Calculated properties

- amorphous InGaZnO_x (In/Ga/Zn molar ratio 2/1/1), Zn atom (bonded to 4 O at 1.87 to 2.04 Å), defect-free, quenched sample 6: LAK on r2SCAN geometries (remark: such values missed their lab check; a learned potential made the glass; the sign means little, as η is near 1) electric quadrupole interaction constant C_Q(⁶⁷Zn) 18.0 MHz
- gas-phase reaction Rh(thd)(C2H4)2 + H2 → RhH(C2H4)2 + Hthd, thd: 2,2,6,6-tetramethyl-3,5-heptanedionato: transition-state theory on r2SCAN-D4//PBE0-D3(BJ) (remark: not checked against measurements; the saddle lies below the separated products; oxidative addition wasn't searched) log10 of the effective first-order rate constant in s⁻¹ for 100 Pa of coreactant at 200 °C -7.8, log10 of the effective first-order rate constant in s⁻¹ for 100 Pa of coreactant at 300 °C -5.6, log10 of the effective first-order rate constant in s⁻¹ for 100 Pa of coreactant at 400 °C -4.1
- Mn(MeCp)(CO)3 adsorbed on bare Cu(111), coverage 1.14 per nm², intact: vdW-DF2 (remark: the same calculation in r2SCAN+rVV10 missed its lab check) adsorption energy (negative if bound) -0.53 eV
- aqueous cleavage of the Si-O bond of SiF2-O in the ring SiF2O(SiH2O)4 (a cluster model of SiO2) by F⁻, 3 further explicit waters, etchant at 1 mol/L, associative path: PBE0-D3(BJ)/SMD//B3LYP-D4 (remark: this method missed its lab check; the change with temperature is unreliable) common logarithm of the transition-state theory (TST) rate per bond per second in 1 molar etchant at 80 °C 5.1
- BF3/CoSi2(111), clean surface, Si-Co-Si trilayer termination, coverage 0.91 per nm², intact: r2SCAN+rVV10 (remark: at best metastable, as a reacted form is lower in r2SCAN+rVV10) adsorbate net charge from Bader analysis -0.06 e, change in work function on adsorption (ΔΦ) 0.02 eV
- NiAl-on-NiAl(110) atomic layer deposition (thermal, Ni(CO)4 → AlH3(N(CH3)3), Al/Ni-terminated substrate), doses: 10 Pa for 2 s then 100 Pa for 10 s, with 5 s purges: a mean-field microkinetic model on rev-vdW-DF2 (worse than guessing on published processes) (remark: this model missed its lab check; growth from the precursor alone may be false; the model has no sink for the precursor's carbon, so any that stays limits growth; unlimited, CVD-like growth from an endless supply of gas, off the film's composition, with solid C favoured; the co-reactant alone keeps depositing its own metal) net Al gain per ALD cycle at a substrate temperature of 200 °C 1.3e+07 atoms/nm², net Ni gain per ALD cycle at a substrate temperature of 200 °C 580 atoms/nm²
- baddeleyite-type hafnia, La atom occupying a Hf lattice site paired with the O vacancy, charge +2, spin 1/2, on the O site with 3 Hf at a mean 2.08 Å, about C1 symmetry, nucleus: O with 3 Hf at 2.13 to 2.59 Å and 1 O at 2.39 Å, with the most spin: DD-PBE0 on HSE06 geometries ¹⁷O A_iso -46.5 MHz, anisotropic ¹⁷O hyperfine coupling constant b (A∥ = a + 2b) -108 MHz, ¹⁷O quadrupole coupling constant -11.0 MHz, Voronoi spin population of the atom 0.699 electrons
- N on O's site in amorphous In-Zn oxide (In:Zn = 1:3), at an O site originally bonded to Zn at 1.92 Å, Zn at 2.15 Å, In at 2.17 Å, In at 2.43 Å, Fermi level at the conduction band minimum, against ½N2 and ½O2: HSE06 (relaxed in HSE06) (remark: a learned potential made the glass; not checked against measurements, and a related check on crystals missed; one site in one model; includes a lasting rearrangement of the glass) ΔE_f (charge 0) 4.87 eV, ΔE_f (charge -1) 3.88 eV
- a free-standing (112) film of 8 cation layers cut from tetragonal (P42/nmc) Hf0.5Zr0.5O2, indexed on a 3.6 × 3.6 × 5.2 Å cell, Hf and Zr in alternate planes, with 1 × (3 O replaced by 2 N) on each face per 37 Å² cell: r2SCAN+rVV10 (remark: not checked against measurements; it may have no barrier to the lower form; only metastable) average cation Bader charge in cation layer 7 (counted from the surface with the higher vacuum level) 2.58 e, average cation Bader charge in cation layer 8 (counted from the surface with the higher vacuum level) 2.44 e
- 3.12 cat.% La + 3.12 cat.% Y co-doped tetragonal Hf0.5Zr0.5O2 (P42/nmc) with compensating O vacancies on 1.56% of O sites, stress-free, one quasi-random Hf15Zr15LaYO63 cell: LDA (remark: not checked against measurements; the cell is held, and may deform if free) mean optical dielectric constant 5.34
- the reaction Al(CH3)F2* → AlF2* + CH3* on Al-terminated γ-TiAl(110): RPBE//rev-vdW-DF2 (remark: only an estimate, as no saddle converged) E_a from the adsorbed reactant 0.85 eV, transition-state level on the energy profile, with the gas-phase reactant as zero -0.44 eV
- FE-phase ZrO2 (Pca21) with [Y] = 6.25% of cation sites, compensating [V_O] = 1.56% of O sites and the dopants filling consecutive cation c-planes one by one, stress-free, Zr30Y2O63 cell, single domain, axis 1 the long one and 3 along the polarization as counted from fluorite: HSE06 (remark: not checked against measurements) stiffness coefficient C11 323 GPa, stiffness coefficient C22 408 GPa, stiffness coefficient C33 408 GPa, stiffness coefficient C23 137 GPa, stiffness coefficient C13 97 GPa, stiffness coefficient C12 129 GPa
- wurtzite-structure Ga0.75Sc0.25N with 50% of its cation sites occupied by Al, stress-free, one quasi-random Al24Sc12Ga12N48 cell, uniform polarization reversal through the layered hexagonal structure: LDA switched charge density along c divided by two (P_s) 119.8 μC/cm2
- p(2×1)-O/Mo(110) (0.5 ML, threefold hollow), Ti atom (in Cl3Ti; bonded to 3 Cl, and to 2 O of the surface) of the adsorbed product of the step TiCl4 → TiCl3* + Cl*, coverage 0.89 per nm²: RPBE ΔSCF on r2SCAN+rVV10 geometries (remark: not checked against measurements; the product may have lower forms; less sure for a transition metal in a compound) Ti 2p3/2 CLS relative to Ti coordinated to 4 Cl in an isolated TiCl4 molecule, with the pre-adsorption surface work function added -4.12 eV
- amorphous In-Ga-Zn oxide (In:Ga:Zn = 4:1:1), O atom (bonded to 4 In; 2.72 Å from the defect) at an O vacancy holding one H (charge +1; as H on metal; the missing O was bonded to 3 In and 1 Ga; nearest metals In at 2.2 Å, In at 2.3 Å, Zn at 2.8 Å, In at 2.8 Å and Ga at 3.3 Å): LAK on r2SCAN geometries (remark: such values missed their lab check; a learned potential made the glass) electric quadrupole coupling constant C_Q of the O-17 nucleus 1.99 MHz
- amorphous ternary oxide containing indium and gallium in a mole ratio of 1 to 2, O atom (bonded to 2 In and 2 Ga at 1.98 to 2.34 Å), defect-free, quenched sample 2: r2SCAN with semicore states (remark: such values missed their lab check; a learned potential made the glass) electric quadrupole coupling constant C_Q of the O-17 nucleus -3.51 MHz
- BaTiO3 (BTO) (space group P4mm), tetragonal perovskite structure, in tension along [110], other stresses relaxed: r2SCAN (remark: in r2SCAN the structure is unstable, or nearly so, even before it's strained) [001] lateral strain at a longitudinal tensile strain of 45% -9.3 %, [001] lateral strain at a longitudinal tensile strain of 47.5% -9.3 %, [001] lateral strain at a longitudinal tensile strain of 50% -9.2 %, [001] lateral strain at a longitudinal tensile strain of 52.5% -9.1 %
- HF adsorbed on H-terminated 4H-SiC(0001), with one H on each top Si atom, coverage 1.02 per nm², intact: r2SCAN+rVV10 adsorbate net charge from Bader analysis -0.03 e, vacuum-level change caused by the adsorbate 0.55 eV
- amorphous ternary oxide containing indium and zinc in a mole ratio of 1 to 1, Zn atom (bonded to 4 O; 3.53 Å from the defect) at an O vacancy (charge 0; the missing O was bonded to 2 In and 1 Zn; nearest metals Zn at 1.7 Å, In at 1.7 Å, In at 2.1 Å, In at 3.2 Å and In at 3.4 Å): HSE06 on r2SCAN geometries (remark: such values missed their lab check; a learned potential made the glass) electric quadrupole interaction constant C_Q(⁶⁷Zn) -29.7 MHz
- gaseous (N,N'-diisopropylacetamidinato)copper dimer ([Cu(iPr-amd)]2), Cu atom (bonded to 2 N; one of 2 alike), isolated molecule: r2SCAN ΔSCF on r2SCAN+rVV10 geometries (remark: its lab check passed, but lacked some of these elements; its calibration, in a metal, may not carry over; less sure for a transition metal in a compound) Cu 2p3/2 XPS binding energy on the vacuum scale with single-line experimental calibration 937.50 eV
- gas-phase dissociation Ge(NHMe)4 → Ge(NHMe)3 + NHMe: r2SCAN-D4//ωB97X-D3(BJ) (remark: not checked against measurements) BDE at 0 K 3.03 eV
- an isolated pair of neutral Ga and Se atoms, lowest electronic state found, head-on collision, by centre-of-mass energy: scalar-relativistic r2SCAN (remark: not checked against measurements) distance of closest approach at 1000 eV 0.588 Å, distance of closest approach at 3000 eV 0.4093 Å
- CF adsorption complex on OH-covered amorphous Al2O3, with 7.2 OH groups/nm², coverage 0.90 per nm², intact: r2SCAN+rVV10 (remark: not checked against measurements; one small patch, and a learned potential made the glass; the surface is metastable, as it has a lower form; at best metastable, as a reacted form is lower in r2SCAN+rVV10; a bond of the surface opens) adsorption energy (negative if bound) -1.69 eV
- elementary step Ti(CH3)2Cl2* + * → Ti(CH3)Cl2* + CH3* on Al-terminated Al3Ti(110): r2SCAN+rVV10//rev-vdW-DF2 (remark: this method puts whole depositions too far uphill; may include the slab's own magnetism) ΔE of reaction with adsorbates at infinite separation 0.27 eV
- Li2PtH2 (space group Immm), r2SCAN structure, axes a < b < c: HSE06 a-axis ρ₀λ figure of merit in the constant-mean-free-path approximation 16.2 ×10⁻¹⁶ Ω m², ρ₀λ product along b (constant mean free path approximation) 23.3 ×10⁻¹⁶ Ω m², product of bulk resistivity and electron mean free path for current along c, with constant mean free path 498 ×10⁻¹⁶ Ω m², product of bulk resistivity and electron mean free path ρ_0λ (constant λ, conductivity averaged over directions) 28.2 ×10⁻¹⁶ Ω m²
- gaseous SbH2(SiH3), name: dihydrido(silyl)antimony: binary-encounter-Bethe (BEB) theory on Hartree-Fock orbitals with an ωB97M-V threshold (remark: not checked against measurements) total cross section for ionization by electron impact at 70 eV 9.92 Å², total cross section for ionization by electron impact at 100 eV 9.04 Å², total cross section for ionization by electron impact at 200 eV 6.51 Å², total cross section for ionization by electron impact at 500 eV 3.54 Å², total cross section for ionization by electron impact at 1000 eV 2.08 Å²
- Si(100)-(2×1), with one H on each dimer atom, etch step (*Si)SiBr3 → *SiBr + SiBr2(g) (SiBr2 leaving; once the site has reacted with 2 HBr), 1.18 nm² cell: HSE06-D3(BJ)//r2SCAN+rVV10 with a CCSD(T) cluster correction (remark: not checked against measurements; may include the relief of strain in an etched pit) reaction energy (to the adsorbed products, before desorption) 1.26 eV
- bare monoclinic WO3(001), etch step NF3(g) → 2 F (each on 1 W) + NF (on 1 O) (NF3 breaking its N-F bond), 1.08 nm² cell: ωB97M-V//r2SCAN+rVV10 (remark: not checked against measurements) adsorption energy before reaction (negative if bound) -0.47 eV, product energy with respect to the separated reactants -2.03 eV
- a free-standing (101) film of 6 cation layers cut from rutile (P42/mnm) GeO2, 2×1 cell, with 1 H2O taken up on each face per 46 Å² cell: r2SCAN+rVV10 (remark: not checked against measurements) ΔE vs. bulk rutile (P42/mnm) + free H2O at 0 K 348.3 meV per cation
- V_Si on Si-terminated B20-RhSi(110), ideal cut, lowest-energy termination: PBEsol (remark: the same calculation in r2SCAN missed its lab check on pure metals' adatoms; a lower path may exist) migration energy E_m for motion across [001] 2.23 eV, E_a of diffusion ⊥ [001], formation energy included, stoichiometric crystal at 300 °C 2.91 eV
- amorphous InGaZnO4 generated with a cooling rate of 270 K/ps, O atom (bonded to 1 In, 1 Ga and 1 Zn at 1.84 to 2.17 Å), defect-free, quenched sample 2: HSE06 on r2SCAN geometries (remark: such values missed their lab check; a learned potential made the glass) electric quadrupole coupling constant C_Q of the O-17 nucleus 6.07 MHz
- Cu adsorbed on free-standing single-layer 2H-MoTe2: r2SCAN+rVV10+SOC (remark: the same atoms are lower as another defect; such values missed their lab check) (+1/0) donor level above the valence band 0.59 eV, (+1/0) donor level below the conduction band 0.45 eV, vacuum-referenced (+1/0) charge transition level -4.36 eV, (0/-1) acceptor level above the valence band 1.23 eV, (0/-1) acceptor level below the conduction band -0.19 eV, vacuum-referenced (0/-1) charge transition level -3.71 eV